Simulation summary

## HfMg2 (Fd-3m, cubic)
MACE-MPA-0 (machine-learned potential) results
bulk modulus K: 74 GPa

## Hf2Ti2C3N (R3m, rhombohedral)
GGA-PBEsol results
average volume per atom: 10.9 A^3/atom